According to r²SCAN ΔSCF, an In atom (with a share of the trapped electrons; neighbours O at 2.07, 2.15, 2.23 and 2.28 Å; nearest metal In at 2.83 Å; 3.31 Å from the defect) at interstitial H (charge -1; as a hydroxyl; nearest metals In at 2.6 Å, In at 3.0 Å, In at 3.0 Å, In at 3.3 Å and In at 3.3 Å) in a-InZnO (In:Zn = 5:1) (remark: not checked against measurements; a learned potential made the glass; the structure isn't a minimum in HSE06; it may ionize in a larger cell; metals trap two of the electrons, and in HSE06 such forms are almost never as stable as charge +1; includes a lasting rearrangement of the glass; without the cell's charged background, about 0.2 eV higher per unit of positive charge) has a ΔBE(In 3d) relative to the In mean in the defect-free film of -0.21 eV.